Simulation summary

- Cs2PbCu2Cl6 (C2/m, monoclinic): r2SCAN shifted to the HSE06 gap+SOC n (λ = 589 nm, E at 4° to c) 1.94, refractive index along the b axis at 589 nm 1.96, refractive index (589 nm, nearly ⊥ bc plane) 2.03
- Ba6Cu11F34 (P-1, triclinic): r²SCAN C11 97.8 GPa, C12 42.5 GPa, C13 39.6 GPa, C22 112 GPa, C23 39.5 GPa, C33 88.4 GPa
- Sr2Au6AlSi (R-3m): r²SCAN unscreened free-carrier plasma energy ħω_p 4.58 eV, minimum unscreened plasma energy over polarizations 3.50 eV, lowest plasmon frequency 9.93 eV, plasmonic quality factor −ε1/ε2 at 633 nm 0.68, percentage of solar radiation absorbed by an opaque slab 35 %, visible light transmittance of a 10 nm film 35 %
- Ti2Co12P7 (P-6, hexagonal): r²SCAN B0 232 GPa
- RbCu2SnF8 (P-1, triclinic): r2SCAN+U formation energy per atom -2.3 eV/atom
- TaCoNiPt (Pmmm, orthorhombic): r²SCAN bare plasma frequency ωpl 2.76 eV, root-mean-square Fermi velocity 4.59 ×10⁵ m/s, electrical resistivity times electron MFP 34.5 ×10⁻¹⁶ Ω m², plasma frequency along the direction where it is lowest 2.55 eV, maximum plasma frequency 3.01 eV, ρ × λ (best axis) 30.5 ×10⁻¹⁶ Ω m²
- ZrAsS (Immm, orthorhombic): r²SCAN C11 175 GPa, C12 39.6 GPa, C13 67.9 GPa, C22 299 GPa, C23 52.6 GPa, C33 187 GPa
- Cs2Fe(CO3)2 (C2/m, monoclinic): r2SCAN+U valence-band separation Ev1 − Ev2 within the VBM spin channel 0.97 eV
- NaTlIBr (R3m, rhombohedral): HSE06 theoretical E_gap 3.4 eV
- KLu(SeO4)2 (R-3, rhombohedral): r²SCAN magnitude of the Lu quadrupole coupling constant 366 MHz, maximum lutetium nuclear quadrupole resonance (NQR) frequency 78.3 MHz, selenium electric field gradient (Vzz) -6.75 ×10²¹ V/m², η of the EFG at Se 0.00
- Ti4NiPd (P4/mmm, tetragonal): r²SCAN bare plasma frequency ωpl 4.08 eV, root-mean-square Fermi velocity 3.98 ×10⁵ m/s, electrical resistivity times electron MFP 12.0 ×10⁻¹⁶ Ω m², plasma frequency along the direction where it is lowest 3.17 eV, maximum plasma frequency 4.47 eV, ρ × λ (best axis) 10.1 ×10⁻¹⁶ Ω m²
- CsK2OCl (P4/mmm, tetragonal): r2SCAN+rVV10 mean atomic volume 30 Å³/atom